Computed values

With r2SCAN meta-GGA, we obtain for a Ga atom (bonded to 4 O; 3.89 Å from the defect) at an O vacancy holding one H (charge +1; as H on metal; the missing O was bonded to 1 In, 1 Ga and 1 Zn; nearest metals Ga at 1.8 Å, Zn at 1.9 Å, In at 2.2 Å, Zn at 3.2 Å and Ga at 3.2 Å) in amorphous InGaZnO4 (cooled at 270 K/ps) (remark: not checked against measurements; a learned potential made the glass; without the cell's charged background, about 0.2 eV higher per unit of positive charge; with the core hole its sign may differ) a ΔEB(Ga 1s, initial state) with respect to the pristine-film Ga average of -0.09 eV and an initial-state Ga 1s core-level shift (CLS) from the same atom's binding energy in the pristine structure of 0.07 eV.
With r2SCAN meta-GGA, we obtain for a Ga atom (with a share of the trapped electrons; neighbours O at 1.94 and 1.94 Å; H at 1.76 Å; nearest metal In at 2.77 Å; 1.76 Å from the defect) at an O vacancy holding one H (charge -1; as H on metal; the missing O was bonded to 3 In and 1 Ga; nearest metals In at 2.1 Å, Ga at 2.2 Å, In at 2.5 Å, In at 2.7 Å and In at 3.7 Å) in non-crystalline In-Ga oxide of metal composition In:Ga = 3:1 (remark: not checked against measurements; a learned potential made the glass; it may ionize in a larger cell; metals trap two of the electrons, and in HSE06 such forms are almost never as stable as charge +1; without the cell's charged background, about 0.2 eV higher per unit of positive charge; with the core hole its sign may differ) a ΔEB(Ga 1s, initial state) with respect to the pristine-film Ga average of 0.18 eV and an initial-state Ga 1s core-level shift (CLS) from the same atom's binding energy in the pristine structure of -0.11 eV.